Calculated properties

* non-crystalline In–Ga–Zn oxide with [In]:[Ga]:[Zn] = 2:3:1, O atom (neighbours Zn at 1.98 Å (which has 5 O), In at 2.14 Å (6 O), In at 2.22 Å (4 O), In at 2.35 Å (6 O); 3.53 Å from the defect) at an O vacancy (charge 0; the missing O was bonded to 1 In, 1 Ga and 1 Zn; nearest metals In at 1.8 Å, Ga at 2.0 Å, Zn at 2.2 Å, In at 3.3 Å and In at 3.5 Å), smeared by 1 eV, energy axis anchored to the peak position measured for ZnO: r2SCAN with half a core hole (remark: not checked against measurements; a learned potential made the glass; includes a lasting rearrangement of the glass) peak cross-section of the O K-edge absorption (1st of 3 peaks) 1.19 Mb, peak cross-section of the O K-edge absorption (2nd of 3 peaks) 0.83 Mb, peak cross-section of the O K-edge absorption (3rd of 3 peaks) 0.45 Mb
* non-crystalline In–Ga–Zn oxide with [In]:[Ga]:[Zn] = 1:2:1, O atom (neighbours Ga at 1.85 Å (which has 4 O), Ga at 2.08 Å (5 O), In at 2.12 Å (5 O); 2.16 Å from the defect) at an O vacancy (charge +2; the missing O was bonded to 1 In and 3 Ga; nearest metals In at 2.0 Å, Ga at 2.3 Å, Ga at 2.3 Å, Ga at 2.6 Å and Ga at 3.4 Å), smeared by 1 eV, energy axis anchored to the peak position measured for ZnO: r2SCAN with a full core hole (remark: not checked against measurements; a learned potential made the glass; includes a lasting rearrangement of the glass) peak cross-section of the O K-edge absorption (1st of 3 peaks) 1.01 Mb, peak cross-section of the O K-edge absorption (2nd of 3 peaks) 0.95 Mb, peak cross-section of the O K-edge absorption (3rd of 3 peaks) 0.41 Mb
* InGaZnO₄ (amorphous), O atom (neighbours Ga at 1.87 Å (which has 4 O), In at 2.09 Å (6 O), In at 2.22 Å (6 O)), pristine, quenched model 8, 1 eV broadening, energies calibrated against the measured ZnO peak: r2SCAN with a full core hole (remark: not checked against measurements; a learned potential made the glass) peak cross-section of the O K-edge absorption (1st of 3 peaks) 0.76 Mb, peak cross-section of the O K-edge absorption (2nd of 3 peaks) 1.06 Mb, peak cross-section of the O K-edge absorption (3rd of 3 peaks) 0.41 Mb
* amorphous oxide of In and Ga in the atomic ratio 1:5, O atom (neighbours Ga at 1.86 Å (which has 4 O), Ga at 1.87 Å (4 O), Ga at 1.94 Å (5 O)), pristine, quenched model 3, 1 eV broadening, energies calibrated against the measured ZnO peak: r2SCAN with half a core hole (remark: not checked against measurements; a learned potential made the glass) peak cross-section of the O K-edge absorption (1st of 3 peaks) 1.19 Mb, peak cross-section of the O K-edge absorption (2nd of 3 peaks) 1.45 Mb, peak cross-section of the O K-edge absorption (3rd of 3 peaks) 0.55 Mb
* amorphous oxide of In and Ga in the atomic ratio 2:1, mean spectrum of 8 random O atoms, pristine, quenched model 1, 1 eV broadening, energies calibrated against the measured ZnO peak: r2SCAN with a full core hole (remark: not checked against measurements; a learned potential made the glass) peak cross-section of the O K-edge absorption (1st of 3 peaks) 0.90 Mb, peak cross-section of the O K-edge absorption (2nd of 3 peaks) 0.84 Mb, peak cross-section of the O K-edge absorption (3rd of 3 peaks) 0.36 Mb
* non-crystalline In–Ga–Zn oxide with [In]:[Ga]:[Zn] = 1:3:6, O atom (neighbours Ga at 1.85 Å (which has 4 O), Zn at 1.97 Å (3 O), Zn at 2.04 Å (5 O), Zn at 2.21 Å (4 O); 2.92 Å from the defect) at an O vacancy (charge 0; the missing O was bonded to 1 Ga and 3 Zn; nearest metals Ga at 1.6 Å, Zn at 1.6 Å, Zn at 2.1 Å, Zn at 2.4 Å and Ga at 3.4 Å), smeared by 1 eV, energy axis anchored to the peak position measured for ZnO: r2SCAN with half a core hole (remark: not checked against measurements; a learned potential made the glass) peak cross-section of the O K-edge absorption (1st of 4 peaks) 0.95 Mb, peak cross-section of the O K-edge absorption (2nd of 4 peaks) 0.98 Mb, peak cross-section of the O K-edge absorption (3rd of 4 peaks) 0.70 Mb, peak cross-section of the O K-edge absorption (4th of 4 peaks) 0.54 Mb
* amorphous oxide of In and Ga in the atomic ratio 1:2, O atom (neighbours Ga at 1.77 Å (which has 4 O), In at 2.13 Å (4 O), In at 2.14 Å (6 O); 2.95 Å from the defect) at an O vacancy (charge 0; the missing O was bonded to 3 Ga; nearest metals Ga at 1.5 Å, In at 2.2 Å, Ga at 2.8 Å, Ga at 2.9 Å and Ga at 3.4 Å), smeared by 1 eV, energy axis anchored to the peak position measured for ZnO: r2SCAN with a full core hole (remark: not checked against measurements; a learned potential made the glass) peak cross-section of the O K-edge absorption (1st of 2 peaks) 0.97 Mb, peak cross-section of the O K-edge absorption (2nd of 2 peaks) 0.88 Mb
* amorphous oxide of Ga and Zn in the atomic ratio 1:1, O atom (of a hydroxyl; neighbours Zn at 1.95 Å (which has 4 O), Zn at 1.95 Å (4 O), Zn at 2.35 Å (4 O); H at 0.970 Å; 0.97 Å from the defect) at interstitial H (charge +1; as a hydroxyl; nearest metals Zn at 2.3 Å, Zn at 2.4 Å, Zn at 2.5 Å, Zn at 2.8 Å and Zn at 3.2 Å), smeared by 1 eV, energy axis anchored to the peak position measured for ZnO: r2SCAN with a full core hole (remark: not checked against measurements; a learned potential made the glass) peak cross-section of the O K-edge absorption (1st of 2 peaks) 1.53 Mb, peak cross-section of the O K-edge absorption (2nd of 2 peaks) 0.50 Mb